compound & system & method & remark & result \\
\hline
aqueous-phase hydrolysis of the Si-O linkage by water in the SiF3-OSiH3 cluster representing SiO2 & no further explicit solvent waters, etchant at 1 M, associative pathway & r2SCAN-D4/SMD//B3LYP-D4 & this method missed its lab check & Gibbs energy of the reactant complex relative to the separated reactants (25 °C) 10.9 kJ/mol; Gibbs energy of the first transition state relative to the separated reactants (Si-O forms, 25 °C) 22.2 kJ/mol; Gibbs energy of the first intermediate relative to the separated reactants (adduct, 25 °C) 17.8 kJ/mol; Gibbs energy of the second transition state relative to the separated reactants (H transfer, 25 °C) 103.1 kJ/mol; Gibbs energy of the second intermediate relative to the separated reactants (adduct, 25 °C) 37.8 kJ/mol; Gibbs energy of the third transition state relative to the separated reactants (Si-O breaks, 25 °C) 38.0 kJ/mol \\
the aqueous oxidation of the Si-Si bond of SiH3-SiH3 (a cluster model of silicon) by HO2⁻ & 1 further explicit water, etchant at 1 mol/L, multistep oxidation & r2SCAN-D4/SMD//B3LYP-D4 & this method missed its lab check; with so few waters the separated reactants lie too high, so the etchant seems too reactive & Gibbs energy of the reactant complex relative to the separated reactants (25 °C) 24.8 kJ/mol; Gibbs energy of the intermediate relative to the separated reactants (with the bond whole, 25 °C) 6.8 kJ/mol; Gibbs energy of the second transition state relative to the separated reactants (Si-O forms, Si-Si breaks and O-O breaks, 25 °C) 4.6 kJ/mol; Gibbs energy of the product complex relative to the separated reactants (25 °C) -503.8 kJ/mol \\
the aqueous cleavage of the Si-Ge bond of Si(OH)-Ge at a corner of a ten-atom cage cut from silicon and capped with H, as on a (111) face, with Si elsewhere (a cluster model of SiGe) by HF & 3 further explicit waters, etchant at 1 mol/L, associative path & r2SCAN-D4/SMD//B3LYP-D4 & this method missed its lab check & Gibbs energy of the reactant complex relative to the separated reactants (25 °C) 14.8 kJ/mol; Gibbs energy of the first transition state relative to the separated reactants (Si-F forms and 2 H transfers, 25 °C) 52.1 kJ/mol; Gibbs energy of the first intermediate relative to the separated reactants (adduct, 25 °C) 46.5 kJ/mol; Gibbs energy of the second intermediate relative to the separated reactants (with the bond broken and a new group on the center, 25 °C) 55.0 kJ/mol; Gibbs energy of the product complex relative to the separated reactants (25 °C) -45.2 kJ/mol \\
OH⁻-mediated Si–O bond scission in the SiO2 model cluster SiF3-OSiH3 in water & no further explicit solvent waters, etchant at 1 M, associative pathway & LC-ωPBE-D3(BJ)/SMD//B3LYP-D4 & this method missed its lab check; with so few waters the separated reactants lie too high, so the etchant seems too reactive & Gibbs energy of the reactant complex relative to the separated reactants (25 °C) 18.0 kJ/mol; Gibbs energy of the intermediate relative to the separated reactants (adduct, 25 °C) -134.6 kJ/mol; Gibbs energy of the second transition state relative to the separated reactants (Si-O breaks and H transfer, 25 °C) -36.9 kJ/mol; Gibbs energy of the product complex relative to the separated reactants (25 °C) -89.2 kJ/mol \\